Simulation summary

compound & symmetry & case & functional & remark & result \\
\hline
ZrCuSiAs-type LaZnAsO & P4/nmm & electrons & r2SCAN + spin-orbit coupling & The undoped crystal's own electrons and holes change the coefficient by 10 μV/K or more up to 10¹⁸ per cm³ at 900 K, and the second set's often at heavier doping and lower temperature too. Those values hang on the gap, and on giving electrons and holes the same relaxation time. r2SCAN usually makes a gap too narrow. HSE06 gives these bands a gap of 1.21 eV & absolute Seebeck coefficient S(T = 600 K) at doping level N = 1e+18 cm⁻³ -446 uV/K; absolute Seebeck coefficient S(T = 600 K) at doping level N = 1e+19 cm⁻³ -253 uV/K; absolute Seebeck coefficient S(T = 600 K) at doping level N = 1e+20 cm⁻³ -96 uV/K \\
BaMgSiS$_{4}$ & P2$_{1}$/m, #11 & free carriers (electrons) & r2SCAN + spin-orbit coupling & - & absolute Seebeck coefficient S(T = 600 K) at doping level N = 1e+18 cm⁻³ -721 uV/K; absolute Seebeck coefficient S(T = 600 K) at doping level N = 1e+19 cm⁻³ -523 uV/K; absolute Seebeck coefficient S(T = 600 K) at doping level N = 1e+20 cm⁻³ -326 uV/K; absolute Seebeck coefficient S(T = 600 K) at doping level N = 1e+21 cm⁻³ -136 uV/K \\
cubic perovskite CsYbF$_{3}$ & Pm-3m, #221 & holes & r2SCAN + spin-orbit coupling & The undoped crystal's own electrons and holes change the coefficient by 10 μV/K or more up to 10²¹ per cm³ at 300 K, up to 10²¹ at 600 K and up to 10²¹ at 900 K, and the second set's often at heavier doping and lower temperature too. Those values, of which some even have their sign reversed, hang on the gap, and on giving electrons and holes the same relaxation time. r2SCAN can close a real gap. HSE06 gives these bands a gap of 1.18 eV; The holes are so heavy that they may hop rather than move in bands, which the calculation assumes & absolute Seebeck coefficient S(T = 600 K) at doping level N = 1e+18 cm⁻³ -35 uV/K; absolute Seebeck coefficient S(T = 600 K) at doping level N = 1e+19 cm⁻³ -35 uV/K; absolute Seebeck coefficient S(T = 600 K) at doping level N = 1e+20 cm⁻³ -36 uV/K; absolute Seebeck coefficient S(T = 600 K) at doping level N = 1e+21 cm⁻³ -41 uV/K \\
Sr$_{2}$Hf$_{3}$O$_{8}$ & C2/m, #12 & free carriers (electrons) & HSE06 + spin-orbit coupling & - & absolute Seebeck coefficient S(T = 600 K) at doping level N = 1e+18 cm⁻³ -670 uV/K; absolute Seebeck coefficient S(T = 600 K) at doping level N = 1e+19 cm⁻³ -472 uV/K; absolute Seebeck coefficient S(T = 600 K) at doping level N = 1e+20 cm⁻³ -278 uV/K; absolute Seebeck coefficient S(T = 600 K) at doping level N = 1e+21 cm⁻³ -112 uV/K \\
Cs$_{2}$KAl$_{3}$F$_{12}$ & R-3m, #166 & holes & HSE06 + spin-orbit coupling & The holes are so heavy that they may hop rather than move in bands, which the calculation assumes & absolute Seebeck coefficient S(T = 600 K) at doping level N = 1e+18 cm⁻³ 901 uV/K; absolute Seebeck coefficient S(T = 600 K) at doping level N = 1e+19 cm⁻³ 702 uV/K; absolute Seebeck coefficient S(T = 600 K) at doping level N = 1e+20 cm⁻³ 504 uV/K; absolute Seebeck coefficient S(T = 600 K) at doping level N = 1e+21 cm⁻³ 304 uV/K \\
Ba$_{3}$AlSb$_{3}$ & Cmce, #64 & holes & HSE06 + spin-orbit coupling & - & absolute Seebeck coefficient S(T = 600 K) at doping level N = 1e+18 cm⁻³ 597 uV/K; absolute Seebeck coefficient S(T = 600 K) at doping level N = 1e+19 cm⁻³ 402 uV/K; absolute Seebeck coefficient S(T = 600 K) at doping level N = 1e+20 cm⁻³ 219 uV/K; absolute Seebeck coefficient S(T = 600 K) at doping level N = 1e+21 cm⁻³ 68 uV/K \\
AgZn3InS5 & P1 & holes & HSE06 + spin-orbit coupling & - & absolute Seebeck coefficient S(T = 600 K) at doping level N = 1e+18 cm⁻³ 656 uV/K; absolute Seebeck coefficient S(T = 600 K) at doping level N = 1e+19 cm⁻³ 459 uV/K; absolute Seebeck coefficient S(T = 600 K) at doping level N = 1e+20 cm⁻³ 270 uV/K; absolute Seebeck coefficient S(T = 600 K) at doping level N = 1e+21 cm⁻³ 112 uV/K \\
KNaS$_{2}$O$_{7}$ & P-1, #2 & holes & HSE06 + spin-orbit coupling & The holes are so heavy that they may hop rather than move in bands, which the calculation assumes & absolute Seebeck coefficient S(T = 600 K) at doping level N = 1e+18 cm⁻³ 843 uV/K; absolute Seebeck coefficient S(T = 600 K) at doping level N = 1e+19 cm⁻³ 644 uV/K; absolute Seebeck coefficient S(T = 600 K) at doping level N = 1e+20 cm⁻³ 446 uV/K; absolute Seebeck coefficient S(T = 600 K) at doping level N = 1e+21 cm⁻³ 247 uV/K \\